compound & symmetry & case & method & E$_{vac}$ − E$_F$ [eV] \\
\hline
V2Ni3 & Cmcm & (100) surface, 19.0 Å film & PBEsol & 4.92 \\